Computed values

formula, space group, system, theory, "interatomic distance d_Si–O from the defect Si, averaged over 4 adjacent O atoms [Å]"
beta-Ga2O3, C2/m, "Li on Ga's site next to Si on Ga's site, charge -1, at a 4-fold site of Ga and a 6-fold site of Ga, C1 symmetry", HSE06 at r2SCAN's lattice, 1.644